First-principles data

Formula & Symmetry & Case & Functional & Calculated band gap [eV] \\
\hline
Ba$_{2}$CdO$_{3}$ & C2/c & in the Ba$_{2}$ZnO$_{3}$ lattice & DD-RSH-CAM & 4.85 \\